Within HSE03, TaRuCoGa [P-43m] is found to have a density of states within about 0.4 eV of the Fermi level of 0.220 states/eV per atom, a spin polarisation near the Fermi level of 90.22 % and a largest spin moment on one atom of 1.488 μB.